Calculated properties

Crystal; Symmetry; Case; Theory; Result
Y3GaSe2; Immm; -; GGA-PBEsol; volume 23.5 Å³/atom
V3W2; C2/m, monoclinic; -; r²SCAN; volume 14.3 Å³/atom
Fe3Co2Al3; R3m; at 9 GPa; GGA-PBEsol; "density of states within about 0.2 eV of the Fermi level 0.633 states/eV per atom; spin polarisation near the Fermi level 41.52 %; largest spin moment on one atom 2.325 μB"
BaSrNH; Cm, monoclinic; (010) in-plane biaxial strain of +2%; GGA-PBEsol; "energy relative to the unstrained cell 3.462 meV/atom; mean in-plane stress, positive in tension 1.431 GPa"
cubic TiAl3; -; -2% uniaxial deformation along [110]; mBEEF; "density of states within about 0.2 eV of the Fermi level 0.539 states/eV per atom; mean Fermi velocity 5.368 10⁵ m/s; energy relative to the unstrained cell 5.493 meV/atom; uniaxial stress, positive in tension -4.206 GPa"
Ir3Fe3Cu2; Cmmm, orthorhombic; (001) in-plane biaxial strain of -3.6%; LDA; magnetic moment 1.08 μB/atom
BeSe2; Pnnm, orthorhombic; -; PBE0; calculated smallest direct gap 2.047 eV
Au3Ag4Co2In3; P3m1; -; SevenNet-l3i5 (machine-learned potential); volume 18.3 Å³/atom